{"compound": "PbNb₂O₆", "space_group": "C2/m", "method": "MACE-MPA-0 (machine-learned potential)", "bulk elastic modulus [GPa]": 91}
{"compound": "ZrV2N", "space_group": "P4/nmm", "method": "PET-MAD-S 1.6 (machine-learned potential)", "bulk elastic modulus [GPa]": 195}
{"compound": "ScIn₃O₄Cl₂Br₂", "space_group": "Fmm2", "method": "MACE-MPA-0+D3(BJ) (machine-learned potential)", "bulk elastic modulus [GPa]": 19}
{"compound": "Ba2AlNbO6", "space_group": "Fm-3m", "method": "MACE-MPA-0 (machine-learned potential)", "bulk elastic modulus [GPa]": 159}
{"compound": "Ir3Zn", "space_group": "Cmmm", "method": "PET-MAD-S 1.6 (machine-learned potential)", "bulk elastic modulus [GPa]": 247}
{"compound": "Mg2CdZnSe4", "space_group": "I-42m", "method": "DFT-PBEsol", "bulk elastic modulus [GPa]": 52}
{"compound": "ZnPtSb", "space_group": "F4̄3m", "method": "DFT-PBEsol", "bulk elastic modulus [GPa]": 123}
{"compound": "CsKPdICl₃", "space_group": "Pm", "method": "SevenNet-l3i5 (machine-learned potential)", "bulk elastic modulus [GPa]": 9}
{"compound": "TaZrWMo", "space_group": "P4mm", "method": "DFT-HSE06", "bulk elastic modulus [GPa]": 195}
{"compound": "Ga₂AlPN₂", "space_group": "Imm2", "method": "DFT-PBEsol", "bulk elastic modulus [GPa]": 140}
{"compound": "Cu₃PS₄", "space_group": "P4̄3m", "method": "BLYP", "bulk elastic modulus [GPa]": 61}
{"compound": "LiZn₂GaO₄", "space_group": "I4̄2m", "method": "DFT-PBEsol", "bulk elastic modulus [GPa]": 117}
{"compound": "Zr₃Pd₄Sb₄", "space_group": "I4̄2m", "method": "DFT-PBEsol", "bulk elastic modulus [GPa]": 115}
{"compound": "CrGeF₆", "space_group": "R3̄", "method": "DFT-PBEsol", "bulk elastic modulus [GPa]": 19}
{"compound": "BeHgS₂", "space_group": "R3m", "method": "PET-OMAD-S (machine-learned potential)", "bulk elastic modulus [GPa]": 69}
{"compound": "Sc₂AgZn", "space_group": "Cmcm", "method": "DFT-PBEsol", "bulk elastic modulus [GPa]": 86}
{"compound": "HfZrSnTe6", "space_group": "P312", "method": "HSE06+D3(BJ)", "bulk elastic modulus [GPa]": 39}
{"compound": "AsSeCl", "space_group": "P2₁/m", "method": "HSE06+D3(BJ)", "bulk elastic modulus [GPa]": 26}
{"compound": "Pb₄GeTe₅", "space_group": "Immm", "method": "DFT-PBEsol", "bulk elastic modulus [GPa]": 46}
{"compound": "ZrFeIrIn", "space_group": "F4̄3m", "method": "DFT-HSE06", "bulk elastic modulus [GPa]": 192}
{"compound": "Y₂Co₂SiGe", "space_group": "Imma", "method": "HSE12s", "bulk elastic modulus [GPa]": 97}
{"compound": "ordered ZnSe₀.₅Te₀.₅", "space_group": "P3m1", "method": "DFT-PBEsol", "bulk elastic modulus [GPa]": 56}
{"compound": "Y2Hf2GeSi", "space_group": "P4mm", "method": "DFT-PBEsol", "bulk elastic modulus [GPa]": 93}
{"compound": "Mg3CuGa3Ge2", "space_group": "P-62m", "method": "DFT-PBEsol", "bulk elastic modulus [GPa]": 70}
{"compound": "Ag₂InSn", "space_group": "Amm2", "method": "DFT-r2SCAN", "bulk elastic modulus [GPa]": 65}
{"compound": "Ag₄Zn₂InGa", "space_group": "Cmmm", "method": "DFT-PBEsol", "bulk elastic modulus [GPa]": 96}
{"compound": "Cd3Hg2Zn2Se7", "space_group": "R3m", "method": "PET-OMat-S (machine-learned potential)", "bulk elastic modulus [GPa]": 45}
{"compound": "LiAg₃TiSeS₃", "space_group": "R3m", "method": "PBEsol+U", "bulk elastic modulus [GPa]": 35}
{"compound": "Cs₂Ca₂AsBi", "space_group": "P4mm", "method": "PET-OMAD-S (machine-learned potential)", "bulk elastic modulus [GPa]": 18}
{"compound": "NbGe₂", "space_group": "Fddd", "method": "PET-OMat-S (machine-learned potential)", "bulk elastic modulus [GPa]": 142}
{"compound": "Ti₃VC₂", "space_group": "R3̄m", "method": "DFT-PBEsol", "bulk elastic modulus [GPa]": 162}
{"compound": "K₂NaSb", "space_group": "F4̄3m", "method": "MACE-MPA-0 (machine-learned potential)", "bulk elastic modulus [GPa]": 13}